r²SCAN predicts that tetragonal PtNi<sub>3</sub> in No. 139 has an a-axis lattice constant of 3.626 Å and a cell length c of 14.45 Å.
r²SCAN gives W<sub>Nb</sub> in tetragonal Zr<sub>4</sub>NbC<sub>5</sub> in No. 139 (1 of 5 replaced) an a-axis lattice constant of 3.296 Å, a cell length c of 23.24 Å, a doped-site bond distance d<sub>avg</sub>, averaged over the 6 nearest neighbours of 2.259 Å and an atomic volume change ΔΩ/Ω<sub>0</sub> of -0.406 %.
r²SCAN+D3(BJ) predicts that a tetragonal CsCuF<sub>3</sub>(101) slab in No. 127 (11.7 Å thick layer) has a total magnetic moment per atom of 0.20 μB/atom.
r²SCAN gives v<sub>Co</sub> (q = 0) (14-fold site) in tetragonal Fe<sub>3</sub>Co<sub>4</sub> in No. 139 (35-atom host supercell) a mean radial displacement of the defect's first coordination shell (positive outward) of -0.026 Å and a greatest distance moved by any host atom of 0.062 Å.